First-principles data

At the PBEsol on HSE06 geometries level, Ag_Ga in β-gallium sesquioxide (charge 0, spin 1, on the Ga site with 6 O at a mean 2.00 Å, about Cs symmetry, nucleus: O with 3 Ga at 1.87 to 2.08 Å and 1 Ag at 2.12 Å, 2.12 Å from the atom with the most spin) shows an a_iso(¹⁷O) of -25.0 MHz, a ¹⁷O dipolar hyperfine coupling T (A∥ = a_iso + 2T) of -15.4 MHz, an electric quadrupole interaction constant eQV_zz/h of O-17 of 1.94 MHz and a N↑ − N↓ in the atom's Voronoi cell of 0.187 electrons.

According to r²SCAN+rVV10, an unsupported 4-cation-layer slab model of the rutile (P42/mnm) GeO2 (110) surface (double-sided adsorption, 2 HF per side per (2×1) cell of 36 Å²) (remark: not checked against measurements) has an interlayer spacing between cation layers 1 and 2 (numbered from the surface, averaged over both faces) of 3.114 Å and an interlayer spacing between cation layers 2 and 3 (numbered from the surface, averaged over both faces) of 3.110 Å.

According to optB88-vdW//rev-vdW-DF2, the dissociation of adsorbed HCHO into HCO* and H* on Ru(0001) bearing 1.3 2,3-dimethyl-1,3-butadiene per nm² (1.59 nm² cell, dmbd: 2,3-dimethylbutadiene) (remark: the same calculation in rev-vdW-DF2 missed its lab check on clean surfaces' barriers; an adsorbed state may be short-lived) has an ETS − E(separately adsorbed products) of 0.38 eV.

At the ωB97X-D3(BJ) level, BH(CH3)2 + H2 → BH2CH3 + CH4 (gas-phase protonolysis) shows an activation entropy ΔS‡ at 298 K and 1 bar for the singlet pathway from isolated reactants of -128.4 J/(mol K) and a ZPE(TS) − ΣZPE(isolated reactants) for the singlet path of 24.5 kJ mol⁻¹.

According to ωB97M-V//ωB97X-D3(BJ), the reactant complex of the gas-phase protolysis Sc(Me-amd)Cp2 + HCl → Sc(Me-amd)CpCl + CpH (singlet; Me-amd: N,N'-dimethylacetamidinate) (remark: not checked against measurements) has a relative enthalpy at 298 K (vs. separated reactants) of -33.9 kJ mol⁻¹.

At the r²SCAN+rVV10 level, the band of the O-H stretch of hydrogen-bonded OH bonded to Si (the lower in wavenumber of 2 such; one mode per cell) at the reacting site after the step Al-O-H* + Hf(NMe2)4 → Al-O-Hf(NMe2)3* + HNMe2 (earlier: AlMe3 monomer binds at O-H and loses Me as CH4, then H2O replaces the grafted group's Me with OH, releasing CH4 (twice)) on α-cristobalite SiO2(101) with 4.9 single silanols per nm² (1.6 nm² cell) (remark: such values missed their lab check in r2SCAN+rVV10; the product may have lower forms) shows a harmonic vibrational frequency of 2020 1/cm and a harmonic freq. (deuterated, H → D) of 1507 1/cm.

According to B2GP-PLYP-D3(BJ)//ωB97X-D3(BJ), gaseous Cr(CO)4(PF3) (name: tetracarbonyl(trifluorophosphine)chromium) (remark: not checked against measurements; a ground state's spin is unsure) has an IP_ad of 8.90 eV.

At the DFT (LDA) level, a parallel bilayer of CdI2 in AbC CaB stacking (stacking listed bottom to top, anions in uppercase) (remark: not checked against measurements) shows a total energy relative to the AbC AbC-stacked bilayer of 66.95 meV per unit cell and a vertical distance between the nearest atomic planes of adjacent layers of 4.077 Å.

At the transition-state theory on rev-vdW-DF2//r²SCAN+rVV10 level, the reaction N-Ti(NH2)2(NMe2)* + NH3 → N-Ti(NH2)3* + HNMe2 (co-reactant's ligand exchange; following N-H* + Ti(NMe2)4 → N-Ti(NMe2)3* + HNMe2 and then N-Ti(NMe2)3* + NH3 → N-Ti(NH2)(NMe2)2* + HNMe2 and then N-Ti(NH2)(NMe2)2* + NH3 → N-Ti(NH2)2(NMe2)* + HNMe2; the grafted Ti is bonded to one NH of the surface) on β-Si3N4(0001) with 6.0 NH2 and 6.0 NH per nm² (1.50 nm² cell) (remark: r2SCAN+rVV10 missed its lab check on barriers) shows a log10 of the reaction rate per free site (s⁻¹) from the gas phase at 1 Torr and 100 °C of -4.4, a log10 of the reaction rate per free site (s⁻¹) from the gas phase at 1 Torr and 200 °C of -3.0, a log10 of the reaction rate per free site (s⁻¹) from the gas phase at 1 Torr and 300 °C of -2.1, a log10 of the reaction rate per free site (s⁻¹) from the gas phase at 1 Torr and 400 °C of -1.4, a log_10 k(100 °C) for barrier crossing by the adsorbed reactant (k in s⁻¹) of 1.7 and a log_10 k(200 °C) for barrier crossing by the adsorbed reactant (k in s⁻¹) of 4.1.

According to r²SCAN+rVV10, one Ne atom in amorphous LaAlO3 (at one cell's bottleneck, in a ring of 2 Al, 2 La and 4 O atoms, centred 1.35 Å from the nearest atom of the undisturbed glass, closest contact Ne to O 2.32 Å) (remark: not checked against measurements; a learned potential made the glass; bonds of the glass change; the top is approximate, as no saddle converged) has an activation energy for permeation, from the gas phase to the top of the easiest path through the glass of 1.96 eV, a migration energy Em (deepest site to the peak of the lowest-barrier path across the glass) of 1.70 eV and a zero-point energy correction to the permeation barrier of 0.04 eV.

According to optB88-vdW//rev-vdW-DF2, the reaction Al(C2H5)F* → Al(C2H5)* + F* on Al-terminated D023-ZrAl3(110) (remark: the same calculation in rev-vdW-DF2 missed its lab check) has a forward activation barrier from the adsorbed reactant of 0.47 eV.

According to binary-encounter-Bethe (BEB) theory on G0W0 levels//ωB97X-D3(BJ), gaseous MoBr2(CO) (name: dibromo(carbonyl)molybdenum) (remark: not checked against measurements) has a total electron-impact ionization cross section at 70 eV of 17.2 Å², a total electron-impact ionization cross section at 100 eV of 16.3 Å², a total electron-impact ionization cross section at 200 eV of 12.7 Å², a total electron-impact ionization cross section at 500 eV of 7.32 Å² and a total electron-impact ionization cross section at 1000 eV of 4.41 Å².

According to DFT-r2SCAN, an H atom (of a hydroxyl; nearest O at 0.979 and 2.00 Å; its O has Ga at 2.07 Å (which has 5 O), In at 2.12 Å (4 O)) at interstitial H (charge +1; as a hydroxyl; nearest metals Ga at 2.5 Å, In at 2.6 Å, In at 2.7 Å, Ga at 2.9 Å and Zn at 3.0 Å) in In-Ga-Zn oxide (amorphous, 1:1:2 metal atomic ratio) (remark: such values missed their lab check, which had only other elements; a learned potential made the glass) has a ²H C_Q of 0.255 MHz and an electric field gradient asymmetry parameter of 0.07.

According to RPBE on rescaled r²SCAN geometries, S hopping between interstitial positions in ScAl (space group Pm-3m) (remark: not checked against measurements; the whole cell distorts at a saddle, so it may depend much on the cell's size) has a migration barrier for 3D diffusion without ZPE correction of 0.98 eV and an activation energy for three-dimensional migration including r2SCAN zero-point energy of 0.95 eV.

According to r²SCAN on HSE06 geometries, the Si_Hf–Si_Hf center in hafnium zirconate (HfZrO4) (space group Pc) (polar orthorhombic phase, Hf and Zr in alternate (001) planes, charge -1, spin 1/2, about C1 symmetry, nucleus: Hf with 7 O at 2.01 to 2.27 Å, 3.42 Å from the atom with the most spin) (remark: hardly checked against measurements for such a metal; this charge is never the stable one; the isotropic part lacks core polarization) has an A_iso(¹⁷⁷Hf) of -15.9 MHz and a ¹⁷⁷Hf dipolar HFC A_dip (A∥ = A_iso + 2A_dip) of 2.44 MHz.

At the optB86b-vdW level, the AbC AbC-stacked SnSSe/ZrSe2 heterobilayer with SnSSe on top, ordered S-Sn-Se from the bottom (site order bottom to top, uppercase = anion, coherently strained layers) (remark: not checked against measurements; sensitive to the choice of valence shells) shows a vertical distance between the nearest atomic planes of adjacent layers of 2.884 Å.

At the harmonic transition-state theory on RPBE//rev-vdW-DF2 level, MoO2Br2* → MoO2Br* + Br* on Mo(110) precovered with 3.6 C2H5/nm² (1.12 nm² of surface per periodic cell) (remark: the layer rearranges into a higher form than its reference, and a lower one may exist; the saddle has no imaginary mode on a rigid slab; may be too fast, as any rise to the separated fragments isn't counted) shows a log10 kf(200 °C) in s⁻¹ of 8.8, a log10 kf(300 °C) in s⁻¹ of 9.5 and a log10 kf(400 °C) in s⁻¹ of 10.0.

According to DFT-r2SCAN, an O atom (bonded to 4 Zn; 2.98 Å from the defect) at an O vacancy holding one H (charge +1; as H on metal; the missing O was bonded to 1 Ga and 3 Zn; nearest metals Zn at 1.8 Å, Zn at 2.0 Å, Zn at 2.3 Å, Ga at 2.9 Å and Zn at 3.4 Å) in In-Ga-Zn oxide (amorphous, 2:1:3 metal atomic ratio) (remark: such values missed their lab check; a learned potential made the glass) has a ¹⁷O quadrupolar coupling constant C_Q of 3.45 MHz and an electric field gradient asymmetry parameter of 0.41.

At the DFT-r2SCAN level, an O atom (bonded to 4 Zn; 3.18 Å from the defect) at interstitial H (charge +1; as a hydroxyl; nearest metals Zn at 2.3 Å, Zn at 2.4 Å, Zn at 2.6 Å, Zn at 2.7 Å and Zn at 2.8 Å) in non-crystalline In-Zn oxide of metal composition In:Zn = 1:5 (remark: such values missed their lab check; a learned potential made the glass; includes a lasting rearrangement of the glass) shows a ¹⁷O quadrupolar coupling constant C_Q of -1.89 MHz and an electric field gradient asymmetry parameter of 0.56.

According to rev-vdW-DF2 on r²SCAN+rVV10 geometries, single Re atom on S-deficient freestanding monolayer 1T-PtS2, with a closest pair of S atoms removed from the top and bottom surfaces (remark: not checked against measurements; may not be converged; the empty opening is metastable; a lower state that displaces an atom of the sheet isn't counted) has a trans-sheet penetration energy barrier measured from the deepest adsorption or binding site of 1.47 eV.

According to PBEsol (partly with r²SCAN force constants) + T-matrix and Boltzmann transport, La_Ga in gallium mononitride (GaN) (q = +1, 1 unpaired spin, defect density 1e20 cm⁻³, without phonon-carrier scattering) (remark: the same calculation in r2SCAN missed its lab check on dopants that give free carriers; the defect's scattering is probably a little low; leaves out scattering by the defect's spin or reorientation; rough, as its electronic state depends on the k-points; sensitive to a small gap between the defect's levels) has an average defect scattering rate of 1 THz phonons from the force-constant difference alone of 0.86 ns⁻¹, an average defect scattering rate of 1.5 THz phonons from the force-constant difference alone of 9.4 ns⁻¹, an average defect scattering rate of 2 THz phonons from the force-constant difference alone of 160 ns⁻¹, an average defect scattering rate of 3 THz phonons from the force-constant difference alone of 140 ns⁻¹, an average defect scattering rate of 4 THz phonons from the force-constant difference alone of 62 ns⁻¹ and an average defect scattering rate of 6 THz phonons from the force-constant difference alone of 50 ns⁻¹.

At the DFT-r2SCAN level, an O atom (bonded to 2 In and 2 Ga; 3.03 Å from the defect) at interstitial H (charge -1; as H on metal; nearest metals Ga at 1.6 Å, In at 2.1 Å, Ga at 2.8 Å, Ga at 2.8 Å and Ga at 2.8 Å) in non-crystalline In-Ga oxide of metal composition In:Ga = 1:2 (remark: not checked against measurements; a learned potential made the glass; usually not the lowest form at this charge; without the cell's charged background, about 0.2 eV higher per unit of positive charge; with the core hole its sign may differ) shows an O 1s XPS binding energy shift (initial-state approximation) referenced to the mean of all O sites in the defect-free film of -0.45 eV and an initial-state O 1s core-level binding energy shift relative to the same atom in the defect-free structure of 0.11 eV.

At the DFT-r2SCAN level, an O atom (neighbours Ga at 1.83 Å (which has 4 O), Ga at 1.86 Å (4 O), In at 2.27 Å (5 O); 3.31 Å from the defect) at an O vacancy (charge 0; the missing O was bonded to 3 Ga; nearest metals Ga at 1.7 Å, Ga at 2.2 Å, Ga at 2.2 Å, Ga at 3.4 Å and Ga at 3.5 Å) in amorphous In-Ga oxide (In:Ga = 1:5) (remark: such values missed their lab check; a learned potential made the glass; includes a lasting rearrangement of the glass) shows a ¹⁷O quadrupolar coupling constant C_Q of 5.46 MHz and an electric field gradient asymmetry parameter of 0.15.

At the DFT (LDA) level, (Zn, Ti)-codoped w-AlN with Zn on 8.33% and Ti on 8.33% of cation sites ((0001) thin film, in-plane biaxial strain -3%, one Al40Zn4Ti4N48 quasirandom supercell, homogeneous ferroelectric switching along the path through the planar h-BN-like configuration) (remark: not checked against measurements) shows a switching barrier Eb of 574.0 meV per formula unit, an E_reversed − E_initial (dopants fixed in place) of 4.1 meV per formula unit and a half the switched polarization along c of 148.0 μC cm⁻².